GaSb (gallium antimonide) (space group F-43m), recoiling Ga atom, 144-atom simulation box at 0 K, one trajectory at recoil energy 24.8 eV, 4 bonded Sb neighbours, knock-on along [-1 0.15 0.55] at 46° to the direction towards one of them, Sb atom 4.9 Å forward along the recoil axis and 1.2 Å off it; r2SCAN molecular dynamics (remark: the atoms were still rearranging at a trajectory's end); number of surviving Ga vacancies 0.00; number of surviving Sb vacancies 0.00; number of displaced atoms remaining (interstitial, off-site or antisite) 2; number of atoms that replaced another atom of the same element 0.00; distance between the initial and final positions of the primary knock-on atom (PKA) 0.0 Å